Simulation summary

the study of a defect (r²SCAN+rVV10, against HSE06's band edges) run on MgSc₂Te₄ (Pnma), interstitial H (Hᵢ) finished: energy of formation of the defect with the Fermi energy at the gap centre, in the growth limit that favours it = 1.61 eV
r²SCAN+rVV10 run on ordered Sn₀.₇₅Ge₀.₂₅Te (R3m) finished: theoretical density = 6.25 g/cm³, energy relative to competing phases = 19 meV atom⁻¹, cohesion energy = 3.27 eV/atom
r²SCAN+rVV10 run on Zr3Tl2B4 (P-3m1) finished: max. atomic moment = 0.11 μ_B, μ0M = 0.07 T, abs((N_↑ − N_↓)/(N_↑ + N_↓)) at EF = 25 %, ferromagnetic stabilization energy relative to the lowest competing magnetic order = 4 meV per magnetic atom
r²SCAN+U run on FeReO₅ (P4/n) finished: K0 = 26 GPa
r2SCAN run on Ga2C4H12Te2IBr (P1) finished: theoretical density = 3.07 g/cm³, energy relative to competing phases = 22 meV atom⁻¹, cohesion energy = 3.55 eV/atom
r2SCAN run on pyrite-type RuO₂, neutral vacancy on the O sublattice (VO) finished: net magnetic moment of the vacancy supercell relative to the pristine supercell = 0.10 μ_B
r2SCAN run on SrY₄O₆ (Cmcm) finished: mean atomic volume = 14 Å³/atom
r2SCAN run on Mo₅N₈ (P2/m) finished: theoretical density = 7.40 g/cm³, cohesion energy = 5.59 eV/atom, electronic density of states at the Fermi level N(EF) = 0.06 per eV per atom